Simulation summary

[r2SCAN+U] NiInGaF6 (P312, trigonal): B_0 = 43 GPa
[DFT-r2SCAN] LaCu6P2 (P4/mmm): B_0 = 114 GPa
[r2SCAN+rVV10] tin disulfide (R-3m, rhombohedral): B_0 = 35 GPa; vs measured: SnS2 (P-3m1): bulk modulus = 27.9 GPa
[DFT-r2SCAN] Ag3TiF7 (R3m, rhombohedral): B_0 = 70 GPa
[DFT-r2SCAN] HfTi3CN3 (Pm-3m, cubic): B_0 = 283 GPa
[DFT-r2SCAN] Y2RhGa (P4/mmm, tetragonal): B_0 = 88 GPa
[DFT-r2SCAN] MgGa4Al4 (I4/mmm): B_0 = 68 GPa
[DFT-r2SCAN] Ba6IrPdAg2 (R3): B_0 = 21 GPa
[r2SCAN+rVV10] Y2CI2 (P-3m1, trigonal): B_0 = 39 GPa
[r2SCAN+rVV10] RbGdS2 (R-3m, rhombohedral): B_0 = 47 GPa
[r2SCAN+rVV10] monoclinic NbTe2 (C2/m): B_0 = 41 GPa
[DFT-r2SCAN] MgPt5Te (P4/mmm): B_0 = 182 GPa
[r2SCAN+rVV10] Ba2PdGe (R3m, rhombohedral): B_0 = 18 GPa
[DFT-r2SCAN] Ba2PtO4 (I4_1/acd, tetragonal): B_0 = 116 GPa
[DFT-r2SCAN] Zr3Ni2Ge4 (C2/m, monoclinic): B_0 = 144 GPa
[r2SCAN+U] Tl2Mn(SeO4)2·6H2O (P21/c): B_0 = 25 GPa